{"formula": "GeTe2", "sg": "Fdd2", "xc": "r2SCAN+rVV10", "electron effective mass for density of states calculations [m₀]": 1.5, "conduction band effective density of states N_c at 300 K [cm⁻³]": 4.4e+19, "energy difference between the first and second conduction bands [eV]": 0.40, "effective mass of holes [m₀]": 2.6, "hole density-of-states effective mass [m₀]": 3.9, "N_v at 300 K [cm⁻³]": 1.9e+20}
{"formula": "TlNdBr4", "sg": "C2/c", "xc": "DFT-HSE06", "remark": "4f levels left out", "theoretical E_g (direct) [eV]": 4.62, "theoretical band gap in the presence of spin-orbit coupling [eV]": 4.39, "theoretical direct gap E_g,dir with spin-orbit coupling included [eV]": 4.57}
{"formula": "BaSr2F7", "sg": "C2/m", "xc": "r2SCAN shifted to the HSE06 gap", "refractive index at 589 nm in a direction 44° from the a axis": 1.46, "refractive index at 589 nm for light polarized along b": 1.47, "n(589 nm) at 42° from c": 2.34}
{"formula": "CuMgCoO4", "sg": "Imma", "xc": "r2SCAN+U", "B/G": 2.57, "longitudinal elastic wave velocity (v_l) [km s⁻¹]": 7.57, "shear-wave speed c_s [km s⁻¹]": 3.83, "Debye velocity [km s⁻¹]": 4.29, "θ_Debye [K]": 597, "minimum phonon thermal conductivity [W/mK]": 1.8}
{"formula": "C9H6FNO3S", "sg": "P-1", "xc": "r2SCAN+rVV10", "NN C–H separation [Å]": 1.08, "NN C–N separation [Å]": 1.32, "NN C–O separation [Å]": 1.34, "NN C–C separation [Å]": 1.35, "NN O–S separation [Å]": 1.42, "NN S–F separation [Å]": 1.57}
{"formula": "PdRhO2 delafossite", "xc": "DFT-r2SCAN", "palladium 4d occupation number per atom": 8.9, "barycentre of the filled part of the Pd 4d band referenced to the Fermi energy [eV]": -2.30, "rhodium 4d occupation number per atom": 7.3, "barycentre of the filled part of the Rh 4d band referenced to the Fermi energy [eV]": -2.91, "oxygen 2p occupation number per atom": 4.9, "barycentre of the filled part of the O 2p band referenced to the Fermi energy [eV]": -5.73}
{"formula": "SrCuGaF6", "sg": "C2", "xc": "DFT-r2SCAN", "copper 3d occupation number per atom": 9.9, "barycentre of the filled part of the Cu 3d band referenced to the valence band edge E_v [eV]": -0.57, "gallium 4s occupation number per atom": 0.4, "barycentre of the filled part of the Ga 4s band referenced to the valence band edge E_v [eV]": -9.74, "gallium 4p occupation number per atom": 0.6, "barycentre of the filled part of the Ga 4p band referenced to the valence band edge E_v [eV]": -7.92}
{"formula": "Cu2ZnSnSe3S", "sg": "Cm", "xc": "HSE06+SOC", "maximum hole effective mass over all directions [m₀]": 1.4, "hole density-of-states effective mass [m₀]": 0.66, "N_v at 300 K [cm⁻³]": 1.3e+19}